When the etch step (*O)2SiF2 + CHF3(g) → (*O)SiF3 + *OCHF2 (CHF3 breaking the Si-O back bond) on a-SiO₂ (4.1 F/nm²) (attack on the 1.61 Å bond of the Si with pre-reaction bonds to F (1.56, 1.58 Å) and O (1.60, 1.61 Å), in a cell of 1.45 nm²) is calculated with HSE06-D3(BJ)//r²SCAN+rVV10 (remark: not checked against measurements; one patch of a glass that a learned potential made; one site of one small amorphous model; the surface is metastable, as it has a lower form), the adsorption energy before reaction (negative if bound) is -0.28 eV and the reaction energy (from the separated reactants to the product) is -0.06 eV.
We ran r²SCAN+rVV10 on the reaction SnCl4(g) + H* → SnCl3* + HCl(g) (exchange with a surface group; the two bonds swap partners) at a surface Si atom on H-Si(111) surface (in-plane supercell area of 1.15 nm²) (remark: not checked against measurements) and found that its adsorption energy before reaction (negative if bound) is -0.33 eV.
We ran r²SCAN+rVV10 on the reaction C2H4(g) → C2H4* (addition to dangling bonds; one C atom bonds to each site) at neighbouring atoms of two dimers in one row (bare Ge and bare Ge) on clean Ge(001) 2×1 (A = 2.56 nm² per surface cell) (remark: not checked against measurements) and found that its adsorption energy before reaction (negative if bound) is -0.74 eV and its reaction energy (from the separated reactants to the product) is -1.20 eV.
When the reaction GeH4(g) → GeH3* + H* (dissociative adsorption; GeH3 goes to the Ge atom and H to the Si atom) at two neighbouring rebonded atoms at a step's foot (bare Si and bare Ge) on Si(001)-(2×1) with SB steps having rebonded edges and H passivation away from the reaction site (A = 4.73 nm² per surface cell) is calculated with rev-vdW-DF2//r²SCAN+rVV10 (remark: not checked against measurements), the adsorption energy before reaction (negative if bound) is -0.55 eV and the reaction energy (from the separated reactants to the product) is -2.33 eV.
When the etch step (*N)3SiF + COF2(g) → (*N)2SiF2 + *N(COF) (COF2 breaking the Si-N back bond) on a-Si₃N₄ slab carrying 4.3 F and 4.3 NH per nm² of surface (attack on the 1.77 Å bond of the Si with pre-reaction bonds to F (1.58 Å) and N (1.73, 1.77, 1.80 Å), in a cell of 1.16 nm²) is calculated with r²SCAN+rVV10 (remark: not checked against measurements; one patch of a glass that a learned potential made; one site of one small amorphous model; the surface is metastable, as it has a lower form), the adsorption energy before reaction (negative if bound) is -0.60 eV and the reaction energy (from the separated reactants to the product, at the best site found) is -1.50 eV.